Calculated properties

* Sr2NiMoO6 (space group I4/m), at 300 K: r2SCAN+U 100 × F_cubic/F_harmonic at classical thermal displacements 15, four-phonon scattering as a percentage of all scattering of heat-carrying phonons 18, percentage of lattice thermal conductivity from wave-like tunnelling 16